Calculated properties

Task: estimate the r2SCAN result for Sr3Ce3NpN8 (R-3m).
Answer: electron effective mass m* 24.00 m_e

Q: What does r2SCAN give for Rh3ScNa4O8 (R-3m)?
A: The electron effective mass m* is 1.00 m_e.